DFT results

crystal & case & method & remark & result \\
\hline
heavily doped Si (Fd-3m) with Cd substituting for 1.56% of the host atoms (7.7×10²⁰ cm⁻³) & periodically repeated neutral dopants, lattice constants fixed at the undoped r2SCAN values, no SOC & LAK on r²SCAN geometries & not checked against measurements; its carriers are neither clearly free nor bound; the valence band edge is ill-defined & theoretical average majority-spin in-gap impurity band energy relative to the VBM 0.11 eV; theoretical lower edge of the spin-up (majority) impurity band in the bandgap relative to EV -0.06 eV; theoretical majority-spin in-gap impurity band maximum above the valence band edge 0.31 eV; proportion of majority-spin in-gap impurity band states occupied by electrons 95 %; Cd character of the majority-spin in-gap impurity band 15 %; projection of the spin-up (majority) in-gap impurity band onto the atoms adjacent to Cd 25 % \\
GaP (F-43m) at a substitutional O doping level of 3.9×10²⁰ cm⁻³ (P-site dopant fraction x = 1.56%) & periodically repeated neutral dopants, lattice constants fixed at the undoped r2SCAN values, no SOC & TASK on r²SCAN geometries & not checked against measurements & theoretical average majority-spin in-gap impurity band energy relative to the VBM 1.45 eV; theoretical lower edge of the spin-up (majority) impurity band in the bandgap relative to EV 1.04 eV; theoretical majority-spin in-gap impurity band maximum above the valence band edge 1.57 eV; proportion of majority-spin in-gap impurity band states occupied by electrons 95 %; O character of the majority-spin in-gap impurity band 9 %; projection of the spin-up (majority) in-gap impurity band onto the atoms adjacent to O 38 % \\
HfS2 (P-3m1) with Ta replacing 2.08% of the Hf atoms, i.e. 3.1×10²⁰ Ta atoms per cm³ & neutral dopants periodically arranged in the layered bulk, cell fixed to the undoped r2SCAN+rVV10 one, spin-orbit interaction omitted & LAK on r²SCAN+rVV10 geometries & not checked against measurements; its carriers are neither clearly free nor bound & theoretical average majority-spin in-gap impurity band energy relative to the VBM 1.47 eV; theoretical lower edge of the spin-up (majority) impurity band in the bandgap relative to EV 1.41 eV; theoretical majority-spin in-gap impurity band maximum above the valence band edge 1.62 eV; proportion of majority-spin in-gap impurity band states occupied by electrons 73 %; Ta character of the majority-spin in-gap impurity band 40 %; projection of the spin-up (majority) in-gap impurity band onto the atoms adjacent to Ta 12 % \\
Mn-doped SiGe (F-43m, 6.25% of Si sites substituted, 1.5×10²¹ cm⁻³) & ordered alloy, neutral dopants in a periodic supercell, undoped r2SCAN lattice parameters, without SOC & r2SCAN meta-GGA & not checked against measurements; its carriers are neither clearly free nor bound; the valence band edge is ill-defined & theoretical average majority-spin in-gap impurity band energy relative to the VBM 0.26 eV; theoretical lower edge of the spin-up (majority) impurity band in the bandgap relative to EV -0.05 eV; theoretical majority-spin in-gap impurity band maximum above the valence band edge 0.78 eV; proportion of majority-spin in-gap impurity band states occupied by electrons 8 %; Mn character of the majority-spin in-gap impurity band 22 %; projection of the spin-up (majority) in-gap impurity band onto the atoms adjacent to Mn 33 % \\